DFT results

Q: What does HSE give for tetragonal Au6PtMg in I4/mmm?
A: The mean density of states in a window of roughly ±0.2 eV centred on EF is 0.273 states/eV per atom.

Q: What does r²SCAN+SOC give for tetragonal Au2Ag5 in I4/mmm?
A: The mean density of states in a window of roughly ±0.2 eV centred on EF is 0.274 states/eV per atom.

Task: estimate the HSEsol result for monoclinic Al4CuPt2 in C2/m.
Answer: mean density of states in a window of roughly ±0.2 eV centred on EF 0.236 states/eV per atom

Task: estimate the HSE result for B2 NiTi in Pm-3m.
Answer: mean density of states in a window of roughly ±0.2 eV centred on EF 0.833 states/eV per atom and mean Fermi velocity ⟨vF⟩ 4.791 10⁵ m/s